Computed values

| Compound | Symmetry | Case | Functional | Static dielectric constant ε_0 |
|---|---|---|---|---|
| RbKCl2 | P4/mmm, No. 123 | +1.5% strain applied along the [100] axis | PBE | 6.3 |
| PbFCl-type YOCl | - | - | PBE | 20.3 |